Crystal & Space group & System & Functional & Net spin moment of the cell [μB] & Largest spin moment on one atom [μB] \\
\hline
Cs₂BaCd₂Se₄ & C2/m & antimony incorporated on the selenium sublattice (Sb(Se)) (3-fold site), 1 in 12 & r²SCAN+D4 & 1 & 0.386 \\